First-principles data

| formula | symmetry | method | result |
|---|---|---|---|
| K2BaHgSb2 | Pmc2_1, No. 26 | HSE06 with spin-orbit coupling | CBM Rashba splitting coefficient calculated with HSE06 1.24 eV Å; uniaxial spin fraction at the CB edge (HSE06) 100 %; overall proportion of CBM spin polarization along one axis from HSE06 100 %; valley splitting energy at the top of the valence band with the HSE06 hybrid functional 0.000 meV; difference between the minimum direct gap and the fundamental gap (HSE06+SOC) 0.00 eV |
| LaBi2Te4I | R3m, No. 160 | HSE06 with spin-orbit coupling | CBM Rashba splitting coefficient calculated with HSE06 3.32 eV Å; overall proportion of CBM spin polarization along one axis from HSE06 50 %; difference between the minimum direct gap and the fundamental gap (HSE06+SOC) 0.00 eV; HSE06 overall share of valence-band-edge spins along a single axis 50 %; valley splitting energy at the top of the valence band with the HSE06 hybrid functional 0.000 meV |